We ran DFT-PBEsol on hexagonal Cl$_3$CsNi (P6$_3$/mmc) (+2.4% [0001] uniaxial strain) and found that its largest spin moment on one atom is 1.448 μB, its energy relative to the unstrained cell is 2.301 meV/atom and its uniaxial stress, positive in tension is 1.225 GPa. As measured, unstrained Cl3CsNi (hexagonal, P63/mmc) has an ordered moment of 1 μB (for Ni, 1.6 K). When monoclinic As$_2$GaIn$_2$P (Cm) ((001) in-plane biaxial strain of -1%) is calculated with DFT-PBEsol, the lowest optical phonon at the zone centre (negative if imaginary) is 54.63 cm⁻¹. When orthorhombic AlAs$_2$B (Amm2) is calculated with PBE+D3(BJ), the volume is 20.1 Å³/atom. When tetragonal F$_6$Li$_2$V (P4$_2$/mnm) is calculated with PBE+U, the volume is 11.0 Å³/atom. We ran DFT-PBEsol on tetragonal BiTe$_2$Tl (I4/mcm) (remark: doubtful: the cell is unstable against strain in DFT) and found that its elastic constant C11 is 38.04 GPa, its elastic constant C12 is 12.91 GPa, its elastic constant C13 is 16.23 GPa, its elastic constant C33 is 52.84 GPa and its elastic constant C44 is -16.05 GPa. When trigonal GaIn$_3$Se$_3$Te (P3m1) is calculated with PBE+D3(BJ), the electron effective mass is 0.07 m_e. When hexagonal FeNiSn$_2$ (P6/mmm) (pressurized to 3 GPa) is calculated with DFT-PBEsol, the change in volume is -2.270 %. We ran PBEsol+D3(BJ) on hexagonal Ga$_2$SeTe (P$\bar{6}$m2) (-0.8% [1$\bar{1}$00] uniaxial strain) and found that its volume is 25.6 Å³/atom.